DFT results

According to HSE12s, K2HfNbO6 (Fm-3m) has a calculated VBM–CBM gap of 0.00 eV.

According to LDA (VWN), Ca₂AlAsO₆ (Fm3̄m) (constrained to the Sr₂AlAsO₆ lattice) has a calculated VBM–CBM gap of 1.40 eV.

At the rVV10 level, ZrSnSSe₃ (P3m1) (external pressure of 1.5 GPa) shows a calculated VBM–CBM gap of 0.26 eV.

According to DFT-HSE06, Ba₂ZnF₆ (P3̄m1) (uniaxial strain ε = -1.5% along [0001]) has a calculated VBM–CBM gap of 8.34 eV.